Si(100)-(2×1), with one F on each dimer atom, etch step F2(g) → F (on a further Si and a further Si) + F (on the site's own Si), with the surface's Si-Si parted (the first reaction of F2 near the Si-Ge back bond of (*Ge)2SiF2; once the site has reacted with 1 F2; Ge in place of three of the site's Si neighbours), 1.18 nm² cell by HSE06-D3(BJ)//r²SCAN+rVV10 (remark: not checked against measurements) -> pre-reaction adsorption energy, negative for a bound state -0.04 eV, product energy with respect to the separated reactants -5.81 eV
amorphous SiO2 with a free OH density of 1.4 nm⁻², etch step (*O)3SiF + HCl(g) → (*O)2SiClF + *OH (HCl breaking the Si-O back bond), Si site, starting coordination 1 F (1.58 Å) + 3 O (1.62, 1.64, 1.66 Å), rupture of the 1.66 Å bond, lateral cell area 1.45 nm² by HSE06-D3(BJ)//r²SCAN+rVV10 with a ωB97M-V cluster correction (remark: not checked against measurements; one patch of a glass that a learned potential made; one site of one small amorphous model; the surface is metastable, as it has a lower form) -> pre-reaction adsorption energy (negative = favorable) -0.31 eV, energy of reaction (infinitely separated reactants to product) -1.16 eV